{"formula": "Ru9WTa2", "sg": "P4/mmm, tetragonal", "case": "+1% biaxial strain in the (001) plane", "xc": "SevenNet-0 (machine-learned potential)", "strain energy [meV atom⁻¹]": 1.272, "average in-plane normal stress (+ tensile, − compressive) [GPa]": 1.356}